Calculated properties

DFT (r2SCAN) gives interstitial O in amorphous InGaZnO4 (cooled at 270 K/ps) (charge 0, as a peroxide ion, with O bonded to Zn at 1.94 Å, Zn at 1.98 Å, and O bonded to Zn at 1.93 Å, In at 2.15 Å) (remark: a learned potential made the glass) a d(O–O) of 1.484 Å, a largest harmonic vibrational wavenumber with only the defect atoms free to move of 896 cm^-1 and a mean Bader charge on those oxygen atoms of -0.70 e.

r2SCAN+rVV10 predicts that the reaction Hf(NMe2)4 → C8H23HfN4* + H* (by C-H scission, on the surface's metal atoms; Hf(NMe2)4 = tetrakis(dimethylamido)hafnium) on tungsten (110) surface with an ordered (2×1) oxygen adlayer in three-fold hollows at half-monolayer coverage (1.13 nm² cell) (remark: this method missed its lab check on barriers) has a ΔE_TS (vs. separated reactants) of -2.40 eV.

rev-vdW-DF2 with HSE06 band edges predicts that Ta_{Ti} in tetragonal TiPbO3 (with the pure elements as reservoirs) (remark: not checked against measurements) has an E_form (E_F at midgap) of 0.22 eV and a ground-state defect charge for E_F − E_V = E_g/2 of 1 e.

PBE0-D3(BJ)/SMD//B3LYP-D4 gives the aqueous cleavage of the Ga-O bond of Ga(OH)2(H2O)-OIn(OH)2(H2O) (a cluster model of an oxide of In, Ga, Zn or Sn, such as IGZO or ITO) by HF with H3O⁺ (3 further explicit waters, etchant at 1 mol/L, its parts already together, a path on which the metal first binds the new group) (remark: this method missed its lab check; includes the metal's uptake of water; the metal may hold too few waters; forms with a further bridge, which can be much lower, were left out) a Gibbs free energy of the reactant complex relative to the separated reactants at 25 °C of -87.7 kJ mol⁻¹, a first transition-state free energy referenced to the reactants at infinite separation (gallium–fluorine bond formation, 25 °C) of -40.7 kJ mol⁻¹, a relative Gibbs energy of intermediate 1 (bond intact, new group other than H2O on the metal center, 25 °C, separated reactants = 0) of -105.4 kJ mol⁻¹, a G_rel of the 2nd TS (H transfer, 25 °C, reference: reactants at infinite separation) of -58.1 kJ mol⁻¹, a Gibbs free energy of the second intermediate (bond intact, new non-water ligand on the metal) relative to the separated reactants at 25 °C of -56.1 kJ mol⁻¹ and a free energy of the product complex with respect to the isolated reactants at 25 °C of -82.9 kJ mol⁻¹.

RPBE//rev-vdW-DF2 gives the reaction CH3Cl* → CH3* + Cl* on Ni(111) (remark: the reactant is unbound in this method, so this means little) a forward activation barrier from the adsorbed reactant of 0.63 eV.

HSEsol predicts that Ti on Hf's site in monoclinic HfO2 [P21/c] (in its lowest form at each charge) (remark: the supercell may bias an open shell's anisotropy; not checked against measurements) has a lowest principal value of the defect elastic dipole, q = -1, Fermi energy at the valence-band maximum (expansion positive) of -5.4 eV, a median eigenvalue of P_ij for q = -1 and E_F = E_v (positive = lattice expansion) of -2.3 eV and a maximum eigenvalue of the elastic dipole tensor P_ij for q = -1 and E_F = E_VBM (positive = expansive) of 2.0 eV.

binary-encounter-Bethe (BEB) theory on Hartree-Fock orbitals with an ωB97M-V threshold predicts that gaseous MoO2H (name: hydridodioxomolybdenum) (remark: not checked against measurements; Hartree-Fock's electronic state may differ from DFT's) has a total electron-impact ionization cross section at 70 eV of 6.99 Å², a total electron-impact ionization cross section at 100 eV of 7.11 Å², a total electron-impact ionization cross section at 200 eV of 6.05 Å², a total electron-impact ionization cross section at 500 eV of 3.77 Å² and a total electron-impact ionization cross section at 1000 eV of 2.34 Å².

RPBE predicts that interstitial H at the coincidence interface of B20 CoSi(001) with Ta-terminated WC-type TaN(0001) (one solute atom per 1.54 nm², matched at 8:21 surface cells, rotated by 0°, TaN strained by -0.5% and -1.5%) (remark: not checked against measurements; an idealized interface, with no sites tried inside the TaN; the interface was relaxed in a higher electronic state) has an E_seg,min (bulk interstitial reference in CoSi, negative = bound) of -0.85 eV.